formula, symmetry, system, functional, density of states within about 0.2 eV of the Fermi level [states/eV per atom]
tetragonal LaNiCuAl2, "P4/nmm, #129", "(100) surface, film 6.3 angstroms in thickness", optB86b-vdW, 0.858